Calculated properties

compound  system  method  remark  result
the gas-phase dissociation SbMe2(tBu) → SbMe2 + tBu  -  r2SCAN-D4//ωB97X-D3(BJ)  not checked against measurements  bond dissociation energy at 0 K 1.86 eV
hydrogen-passivated (2×1) reconstruction of the silicon (001) surface, outside the reaction site  reaction GeCl4(g) → GeCl3* + Cl* (dissociative adsorption) at neighbouring atoms of two dimers in one row (bare Si and bare Si), 2.36 nm² supercell  rev-vdW-DF2//r2SCAN+rVV10  not checked against measurements  reactant adsorption energy (negative if bound) -0.38 eV; energy of reaction, from isolated reactants to product -3.33 eV
Ru(CO)4* on Al-terminated RuAl(100) precovered by CH3* at 5.6 nm⁻²  supercell area of 1.07 nm²  r2SCAN+rVV10//rev-vdW-DF2  the same calculation in rev-vdW-DF2 missed its lab check on clean surfaces; the layer rearranges into a higher form than its reference, and a lower one may exist; it may split as it lands  ΔE_ads relative to the clean surface (positive = weaker adsorption) 1.01 eV
complex of chlorine with a Si dangling bond (back-bonded to 2 Si + 1 O) in the near-interface region of Al2O3 on Si(001)  0.6 Å into the silicon from its upper (001) interface with Al2O3 (interface 1)  HISS  one site in one model; shallow levels aren't counted; a lower structure may be missing  thermodynamically stable charge state across the entire band gap of Si 0.00 e